First-principles data

3R-MoSSe (R3m) by r2SCAN+rVV10 → mean atomic volume 19.2 A^3/atom
SnAg2Br6 (Fm-3m) by GGA-PBEsol → electron band mass 0.46 mₑ